{"formula": "orthorhombic TiHf4C2N3(001) surface", "sg": "Immm, #71", "case": "t_film = 7.9 Å", "xc": "HSE06", "electronic DOS in a window of about ±0.2 eV centered on the Fermi energy [states/eV per atom]": 0.267}
{"formula": "monoclinic NiTi2As(010) surface", "sg": "P21/m, #11", "case": "t_film = 3.6 Å", "xc": "r²SCAN", "electronic DOS in a window of about ±0.2 eV centered on the Fermi energy [states/eV per atom]": 1.285}
{"formula": "Hf3Pd2NiGaAl2", "case": "(010) film, about 12 Å thick ({10-10} on the underlying hexagonal axes), with Au for the outermost Pd", "xc": "HSE12", "electronic DOS in a window of about ±0.2 eV centered on the Fermi energy [states/eV per atom]": 0.354}
{"formula": "rammelsbergite (nickel diarsenide)", "sg": "Pnnm, #58", "case": "(100) slab, t_film = 4.7 Å", "xc": "PBEsol", "electronic DOS in a window of about ±0.2 eV centered on the Fermi energy [states/eV per atom]": 0.637}
{"formula": "Nb4Sn3", "sg": "I4/mmm", "case": "(101) surface, 7.0 Å film", "xc": "rev-vdW-DF2", "electronic DOS in a window of about ±0.2 eV centered on the Fermi energy [states/eV per atom]": 0.718}
{"formula": "orthorhombic CuPd2Ca2(100) surface", "sg": "Immm, #71", "case": "t_film = 4.2 Å", "xc": "HISS", "remark": "doubtful", "electronic DOS in a window of about ±0.2 eV centered on the Fermi energy [states/eV per atom]": 0.473}
{"formula": "cubic CuFeHf2", "sg": "Fm-3m, #225", "xc": "r²SCAN", "electronic DOS in a window of about ±0.2 eV centered on the Fermi energy [states/eV per atom]": 0.656, "average band velocity magnitude at EF [10⁵ m/s]": 3.933, "spin polarization near EF [%]": -5.55, "maximum local spin moment [μ_B]": 1.506}
{"formula": "rhombohedral Mo2V3", "sg": "R-3m, #166", "xc": "LDA", "electronic DOS in a window of about ±0.2 eV centered on the Fermi energy [states/eV per atom]": 0.837}
{"formula": "tetragonal GaCuPt2Sr(100) surface", "sg": "I-4m2, #119", "case": "t_film = 4.2 Å", "xc": "r²SCAN", "electronic DOS in a window of about ±0.2 eV centered on the Fermi energy [states/eV per atom]": 0.407}
{"formula": "ScFe4Si2", "sg": "P42/mnm", "case": "(001) surface, 5.6 Å film", "xc": "HSE06", "electronic DOS in a window of about ±0.2 eV centered on the Fermi energy [states/eV per atom]": 0.365, "spin polarization near EF [%]": 8.91, "maximum local spin moment [μ_B]": 2.943}
{"formula": "hexagonal Cu3Sc3SiGe2(10-10) surface", "sg": "P-62m, #189", "case": "t_film = 16.7 Å", "xc": "HSE06", "electronic DOS in a window of about ±0.2 eV centered on the Fermi energy [states/eV per atom]": 0.139}
{"formula": "Ti3Ir", "sg": "Fm-3m", "case": "(110) surface, 6.6 Å film", "xc": "HSE06", "electronic DOS in a window of about ±0.2 eV centered on the Fermi energy [states/eV per atom]": 0.969}